Simulation summary

W3S16 (space group P1) was studied in r2SCAN+rVV10, where its mass density equals 4.11 g/cc, its energy relative to competing phases equals 57 meV/atom and its crystal binding energy relative to isolated atoms equals 4.29 eV atom⁻¹. Within r²SCAN, KErTe₂ (space group No. 166) is found to have a mass density of 5.47 g/cc and an energy relative to competing phases of -149 meV/atom.